Simulation summary

1. otherwise H-terminated Si(001)-(2×1), reaction SiF4(g) → SiF3* + F* (dissociative adsorption) at neighbouring atoms of two dimers in one row (bare Si and bare Si), periodic surface cell, 2.36 nm²: r²SCAN+rVV10 d(Si–Si) at the TS (bond formed) 2.57 Å, TS distance between the F and Si atoms that become bonded 2.42 Å, d(Si–F) at the TS (bond cleaved) 1.66 Å, ν_i(TS), lower bound 83 cm⁻¹